Computed values

[r²SCAN] SrTiO3 (Pm-3m), cubic perovskite phase, pure shear stress on the (001) plane in the [100] direction (remark: in r2SCAN the structure is unstable, or nearly so, even before it's strained): length of the most stretched Sr–O bond at 17.5% shear strain = 3.021 Å, length of the most stretched Sr–O bond at 21% shear strain = 3.079 Å, length of the most stretched Sr–O bond at 24.5% shear strain = 3.141 Å, length of the most stretched Sr–O bond at 28% shear strain = 3.209 Å, length of the most stretched Sr–O bond at 31.5% shear strain = 3.284 Å, length of the most stretched Sr–O bond at 35% shear strain = 3.365 Å